non-crystalline Ga-Zn oxide with Ga and Zn in a 5:1 molar ratio / HSE06 (remark: a learned potential made the glass) / share of the highest filled state on Ga: 4 % / share of the highest filled state on Zn: 10 % / share of the highest filled state on O: 86 %
dissociative (e,2e) reaction of gas-phase HfCl4(OH2) leading to neutral HfCl3(OH2) and the Cl⁺ ion / ωB97M-V//ωB97X-D3(BJ) (remark: not checked against measurements) / thermochemical threshold energy at 0 K: 18.12 eV
amorphous InGaZnO4 (cooled at 270 K/ps), Ga atom (neighbours O at 1.81, 1.83, 1.89 and 1.93 Å; H at 2.04 Å; nearest metal Zn at 3.13 Å; 2.04 Å from the defect) at interstitial H (charge 0; as H on metal; nearest metals Zn at 1.8 Å, Ga at 2.0 Å, Zn at 2.7 Å, In at 3.1 Å and Ga at 3.1 Å) / r²SCAN (remark: a learned potential made the glass; the structure isn't a minimum in HSE06; this method's Ga and In couplings were 30 to 70% too small in two measured radicals; the isotropic part lacks core polarization; this form is never the stable one in HSE06) / isotropic ⁶⁹Ga hyperfine coupling: -142 MHz / principal ⁶⁹Ga hyperfine value (smallest in size): -132 MHz / principal ⁶⁹Ga hyperfine value (middle in size): -144 MHz / principal ⁶⁹Ga hyperfine value (largest in size): -150 MHz
gaseous TaMe⁺, quartet, cation of: methyltantalum / PBE0-D3(BJ)//ωB97X-D3(BJ) (remark: the doublet is spin-contaminated, so the true gap may differ much) / electronic energy of the doublet relative to the quartet: 0.37 eV
(0001)-oriented α-Al2O3 with a hydroxylated surface (15.3 bridging OH sites/nm²), band of the bend of OH bonded to two Al and Hf (the lower in wavenumber of 2 such; 2 modes per cell) at the reacting site after the step O-H* + HfCl4 → O-HfCl3* + HCl, 1.4 nm² cell / r2SCAN+rVV10 (remark: such values missed their lab check in r2SCAN+rVV10; the product may have lower forms) / harmonic wavenumber of the band's lowest mode: 846 cm-1 / harmonic wavenumber of the band's highest mode: 878 cm-1 / harmonic wavenumber (as seen by a field normal to the surface): 847 cm-1 / harmonic wavenumber (as seen by a field parallel to the surface): 869 cm-1
bixbyite In2O3 (space group Ia-3), nickel replacing indium, charge -1, spin 1, on the In site with 6 O at a mean 2.18 Å, about S6 symmetry, nucleus: Ni with 6 O at 2.15 Å, part of the defect and with the most spin / PBEsol on HSE06 geometries (remark: transition-metal guests' couplings missed their lab check; much of the isotropic part may be the PAW potential's error; the orbital term is left out, and may be large) / isotropic ⁶¹Ni hyperfine coupling a: 68.8 MHz
NH2⁻ + Al(NH2)2 fragmentation channel in DEA to gaseous Al(NH2)3 / B2GP-PLYP-D3(BJ)//ωB97X-D3(BJ) (remark: not checked against measurements) / thermochemical threshold energy at 0 K: 3.90 eV
gaseous SeH(NEtMe), name: (ethylmethylamido)hydridoselenium / ωB97M-V//ωB97X-D3(BJ) / Se 4p share of the extra electron's orbital in the fragmented anion: 94 % / root-mean-square radius of the extra electron's orbital in the fragmented anion: 1.7 Å